* Al3In4N7 in I-4m2, no. 119: LC-ωPBE computed largest energy gap near the Fermi level 7.057 eV, computed highest occupied to lowest unoccupied eigenvalue gap 7.057 eV
* BiAgSr in F-43m, no. 216, (110) facet, t_film = 7.5 Å: TM (remark: doubtful: it includes the strain energy of another functional's geometry) surface energy σ 0.7 J/m2
* Al7Pd2Hf3 in C2/m, no. 12, neutral Hf vacancy (V_Hf) (16-fold site), 36-atom simulation cell: AM05 DOS within ~0.4 eV of EF 0.329 states/eV per atom
* Pt3SeS5 in Cm, sheet, 1 layer: DFT (LDA) computed band gap Eg 1.6 eV
* WTaSe2Te2 in P3m1, no. 156, Cl substituting for Se (Cl_Se) (site 2 of 4), 1/12 substitution: TM (remark: doubtful: it includes the strain energy of another functional's geometry) substitutional energy -0.7 eV
* Cd2HgSTe2 in I-4m2: DFT (PBEsol) polycrystalline shear modulus in the Voigt-Reuss-Hill approximation 14.43 GPa, Hill Young's modulus EH 39.28 GPa, elastic stiffness coefficient c11 71.65 GPa, elastic stiffness coefficient c12 30.53 GPa, elastic stiffness coefficient c13 40.97 GPa, elastic stiffness coefficient c33 55.79 GPa
* Sn5MgTe6 in C2/m, no. 12, Ga substituting for Sn (Ga_Sn) (site 2 of 3), 1/15 substitution: DFT (r2SCAN) cell parameter a 7.711 angstrom, lattice parameter b 13.32 angstrom, unit cell dimension c 7.717 angstrom, ⟨d⟩ from the doped site to its 6 NNs 3.110 angstrom, volumetric strain based on volume per atom -1.261 %
* NbNiSi2 in P4/nmm: DFT (PBEsol) E_f -0.7 eV per atom